Computed values

PBEsol run on As3 C1 V5 (space group P63/mcm), Mn-on-vanadium substitution (8-fold site), sublattice concentration 1/20 finished: DOS near EF (about ±0.4 eV) = 0.854 states/eV per atom, spin polarisation near the Fermi level = 1.53 %, net spin magnetic moment per cell = 3.098 μ_B, maximum local spin moment = 2.224 μ_B
PBEsol run on K1 O9 Rb2 Ta3 (space group P3m1) finished: second-order elastic constant C44 = 43.58 GPa, highest phonon frequency at q = 0 for the cell used in the calculation = 864.4 cm⁻¹, Poisson's ratio from the Hill-averaged bulk and shear moduli = 0.340, longitudinal sound speed in the polycrystalline material = 5.497 km/s, S-wave velocity of the polycrystalline material = 2.705 km/s, Debye temperature (elastic) = 385.3 K
TASK run on Bi1 In1 Te2 (space group R3m), (11-20) surface plane, film thickness 11.0 Å finished: IP = 4.4 eV
vdW-DF-C09 run on Co1 Ge1 Hf1 (space group Pnma), (001) surface plane, film thickness 3.6 Å finished: DOS near EF (about ±0.2 eV) = 0.772 states/eV per atom
r2SCAN run on Ni1 O6 V2 (space group Amm2), (010) surface plane, film thickness 8.0 Å finished: maximum local spin moment = 1.652 μ_B
N12 run on Sr2CaPt7Al2 (space group R-3m) finished: DOS near EF (about ±0.4 eV) = 0.395 states/eV per atom
HLE17 run on Ti4ZnGe7 (space group I-4m2) finished: DOS near EF (about ±0.4 eV) = 0.460 states/eV per atom
r2SCAN run on P2 Pd1 W1 (space group P63/mmc), (11-20) surface plane, film thickness 8.5 Å finished: surface energy per unit area = 1.8 J m-2
r2SCAN run on ordered Mg0.25Cd0.625Hg0.125Te (space group Cm), Sb-on-Te substitution (site 4 of 6), Sb doping level: 12.5% finished: lattice parameter a = 15.83 angstrom, lattice parameter b = 9.204 angstrom, c = 8.068 angstrom, average bond length at the dopant site (4 nearest neighbors) = 2.777 angstrom, per-atom volume change ΔV/V0 = -0.391 %
HSE06+D3 run on ordered In0.5Ga0.5Se (space group Imm2) finished: theoretical band gap = 1.5 eV
PBEsol run on Bi4 Cd1 Ga4 S1 (space group R3m), (010) surface plane, film thickness 4.4 Å finished: surface energy per unit area = 0.3 J m-2
HSE06 run on As1 In6 P5 (space group C2), (100) surface plane, film thickness 18.8 Å finished: theoretical direct gap Eg,dir = 1.492 eV